First-principles data

[r2SCAN+rVV10//rev-vdW-DF2] decomposition of adsorbed (CH3)2NNH2 to adsorbed N(CH3)2 and adsorbed NH2 on Rh(111) with 9.9 preadsorbed F atoms per nm², 1.01 nm² of surface per periodic cell (remark: the same calculation in rev-vdW-DF2 missed its lab check on clean surfaces' barriers; the barrier may be too high, as the path starts above the reactants' lowest state; the slab's lower magnetic state isn't used): activation energy from the adsorbed reactant = 1.33 eV, ΔΔE_TS (covered − clean, each vs. gas phase) = -0.40 eV